First-principles data

Sn in Si(001) (strain −3.5%, Δμ_Br = −0.3 eV); r2SCAN; surface energy 0.669 J/m²; mean surface stress -0.0389 N/m; distance to a phase boundary 0.66 eV; segregation energy -0.459 eV